DFT results

| Compound | Symmetry | Functional | Formation energy [eV per atom] |
|---|---|---|---|
| CaN<sub>2</sub> | C2/c | r2SCAN+rVV10 | -0.70 |
| NbI<sub>2</sub>Cl<sub>3</sub> | Pmmn | r2SCAN+rVV10 | -1.10 |